DFT results

[r2SCAN+rVV10] HCHO on the bare (001) surface of TiSi2 in the C54 structure, molecularly adsorbed at 0.64 per nm² (remark: the thin slab distorts; the surface is metastable, as it has a lower form): length of the shortest adsorbate-to-surface O-Ti bond = 2.24 angstrom, length of the shortest adsorbate-to-surface C-Si bond = 1.96 angstrom, length of the shortest adsorbate-to-surface O-Si bond = 1.80 angstrom, maximum change in C–O bond length upon adsorption = 0.246 angstrom, maximum change in C–H bond length upon adsorption = -0.015 angstrom
[r2SCAN+rVV10] Mo(CO)6 adsorbed on bare TiN(100), coverage 0.86 per nm², intact: length of the shortest adsorbate-to-surface O-Ti bond = 2.11 angstrom, length of the shortest adsorbate-to-surface C-Ti bond = 2.12 angstrom, maximum change in Mo–C bond length upon adsorption = 0.184 angstrom, maximum change in C–O bond length upon adsorption = 0.094 angstrom
[r2SCAN+rVV10] trifluoroacetylacetone (enol) adsorbed on hydroxylated anatase TiO2(001), with 4.7 terminal OH per nm², coverage 0.78 per nm², intact (remark: the real surface's reconstruction is left out): length of the shortest adsorbate-to-surface O-Ti bond = 2.32 angstrom, minimum H-bond length, surface O-H···O (H···acceptor distance) = 2.14 angstrom, maximum change in C–O bond length upon adsorption = 0.018 angstrom, largest change in C-C bond length on adsorption = -0.014 angstrom